Computed values

formula & space group & system & theory & remark & result & measured \\
\hline
AgPdP & F-43m & - & DFT-PBEsol & without LO-TO splitting & highest optical phonon frequency at Γ 248 cm⁻¹ & - \\
Be3ZnS3Se & R3m & - & DFT (LDA) & - & cell volume per atom 15.7 Å3/atom & - \\
ZrCu2Hg & Fm-3m & - & DFT-r2SCAN & - & crystallographic density Dx 10.89 g/cc; avg. NN distance rNN 2.748 Å; lattice parameter a 6.345 Å; average Hg-site bond length (8 nearest neighbors) 2.748 Å & - \\
Ca2AgAlS4 & I-42m & - & GW (G0W0@r2SCAN) & - & computed energy gap 3.52 eV & - \\
SrPd2As2 & I4/mmm & - & DFT-HSE06 & without LO-TO splitting & highest optical phonon frequency at Γ 205 cm⁻¹ & - \\
yttrium oxyorthogermanate & Cmc21 & - & DFT-PBEsol & - & min. optical phonon freq. at Γ (imag. as negative) 86.75 cm⁻¹; ⟨ε∞⟩ 4.107; isotropically averaged refractive index n(λ → ∞) 2.027 & Y2GeO5 (phase not stated): refractive index 1.848 \\
CdRuNiPb & F-43m & - & LAK & - & cell volume per atom 17.8 Å3/atom & - \\
Rb4HI3 & Pm-3m & - & DFT-PBEsol & doubtful: the cell and its end members may not have kept one structure & mixing energy relative to RbI and RbH in the Fm-3m structure 62.84 meV atom⁻¹ & - \\
Al5P3As2 & C2 & - & DFT-PBEsol & - & bulk modulus 81 GPa & - \\
Cs2InBiCl6 & Fm-3m & - & DFT-PBEsol & without LO-TO splitting & highest optical phonon frequency at Γ 240 cm⁻¹ & - \\
Cu2Ga2SeSTe2 & C2 & - & DFT-r2SCAN & - & formation enthalpy -0.46 eV per atom & - \\
BeZnTe2 & P3m1 & -2.25% biaxial strain in the (0001) plane, other dimensions held & vdW-DF3-opt1 & - & computed energy gap 1.48 eV & - \\